DFT results

Q: What does rev-vdW-DF2 give for an ordered monolayer of the carboxylic acid C7H6O2 (R-COOH → RCOO* + ½ H2, R = phenyl) on pristine (110) facet of W (4.04 molecules per square nanometre, with 2 in the computational cell) (remark: this kind of calculation missed its lab check; such changes were mostly too negative)?
A: The work function change upon coating is -2.00 eV.

Task: estimate the r2SCAN+rVV10 on rev-vdW-DF2 geometries result for an ordered monolayer of the thiol C2H6S (R-SH → RS* + ½ H2, R = ethyl) on pristine (100) facet of Cu (4.51 molecules per square nanometre, with 2 in the computational cell) (remark: this kind of calculation missed its lab check; without the metal adatoms that real thiolates bind; such changes were mostly too negative).
Answer: work function change upon coating -1.36 eV

Task: estimate the BEEF-vdW on rev-vdW-DF2 geometries result for an ordered monolayer of the silanetriol C12H28O3Si (O-H* + R-Si(OH)3 → O-Si(OH)2R* + H2O, R = dodecyl) on silanol-terminated (101) alpha-cristobalite SiO₂ with 4.9 Q³ Si-OH sites per nm² (2.45 molecules per square nanometre, with 1 in the computational cell) (remark: this kind of calculation missed its lab check; such changes were mostly too negative; the silanes aren't cross-linked).
Answer: vacuum level shift ΔE_vac on coating, excluding band bending 0.21 eV

Task: estimate the BEEF-vdW on rev-vdW-DF2 geometries result for an ordered monolayer of the phosphonic acid C11H25O3P (R-PO(OH)2 → RPO3H* + H*, R = undecyl, H* on a surface anion) on bare monoclinic HfO2(-111) (2.29 molecules per nm², 1 per cell) (remark: this kind of calculation missed its lab check; such changes were mostly too negative; protons moved, so the layer isn't quite the equation's product).
Answer: vacuum level shift ΔE_vac on coating, excluding band bending -1.25 eV

Task: estimate the optB88-vdW on rev-vdW-DF2 geometries result for an ordered monolayer of the thiol C11H24OS (R-SH → RS* + H*, R = 11-hydroxyundecyl, H* on a surface anion) on bare m-WO₃(001) surface (3.69 molecules per square nanometre, with 2 in the computational cell) (remark: this kind of calculation missed its lab check; such changes were mostly too negative; protons moved, so the layer isn't quite the equation's product).
Answer: vacuum level shift ΔE_vac on coating, excluding band bending -1.39 eV

Q: What does optB88-vdW on rev-vdW-DF2 geometries give for an ordered monolayer of the thiol C11H25NS (R-SH → RS* + ½ H2, R = 11-aminoundecyl) on pristine (111) facet of Au (3.92 molecules per square nanometre, with 2 in the computational cell) (remark: this kind of calculation missed its lab check; without the metal adatoms that real thiolates bind; such changes were mostly too negative; noisy by about 0.05 eV; without the herringbone reconstruction)?
A: The work function change upon coating is -1.12 eV.

Q: What does optB88-vdW on rev-vdW-DF2 geometries give for an ordered monolayer of the phosphonic acid C8H19O3P (R-PO(OH)2 → RPO3H* + ½ H2, R = octyl) on pristine (0001) facet of Ru (3.97 molecules per square nanometre, with 1 in the computational cell) (remark: this kind of calculation missed its lab check; such changes were mostly too negative; noisy by about 0.05 eV)?
A: The work function change upon coating is -2.48 eV.

Task: estimate the optB88-vdW on rev-vdW-DF2 geometries result for an ordered monolayer of the phosphonic acid C4H11O3P (R-PO(OH)2 → RPO3H* + H*, R = butyl, H* on a surface anion) on adsorbate-free α-Al₂O₃(0001) (5.11 molecules per square nanometre, with 1 in the computational cell) (remark: this kind of calculation missed its lab check; such changes were mostly too negative; protons moved, so the layer isn't quite the equation's product; includes a rearrangement of the surface).
Answer: vacuum level shift ΔE_vac on coating, excluding band bending -0.16 eV